Formula, Space group, Functional, Mean Sr–neighbor distance (6 nearest neighbors) [Å], Mean Ca–neighbor distance (6 nearest neighbors) [Å]
Ca5 Ga4 P8 Sr1, C2, HSE, 3.012, 3.035